## Li$_{2}$PtY$_{3}$ [P$\bar{3}$m1], on the lattice of Y3PtZn2
r²SCAN results
avg. NN distance at the Li site (14 neighbors): 3.265 angstrom